First-principles data

| Compound | Space group | Theory | Lowest optical phonon at the zone centre (negative if imaginary) [cm⁻¹] | Mean electronic relative permittivity | Long-wavelength refractive index (mean over directions) |
|---|---|---|---|---|---|
| monoclinic CO8Si3 | C2/m | PBEsol | -417.8 | 4.258 | 2.063 |